tetragonal ZnLa₂N₂I₂ in I4̄m2 by r2SCANh -> computed energy gap 0.6 eV
monoclinic TcK₂I₆ in P2₁/c by r2SCAN+rVV10 -> computed energy gap 1.4 eV